Calculated properties

## F diffusion along the coincidence interface of Cu(111) with N-terminated TiN(111), matched at 4:3 surface cells, rotated by 30°, TiN strained by -2.4% and -2.4%
RPBE results
remark: the same calculation in r2SCAN missed its lab check; an idealized interface; some host atoms leave their sites in the lowest form
migration barrier of the interstitial F (along [-101]): 0.37 eV
migration barrier of the interstitial F (along [1-21]): 0.37 eV

## F diffusion along the Σ17 (530)[001] symmetric tilt grain boundary in bcc W
r2SCAN meta-GGA results
remark: this method missed its lab check
migration barrier of the interstitial F (along [001]): 0.56 eV
migration barrier of the interstitial F (along [3-50]): 1.62 eV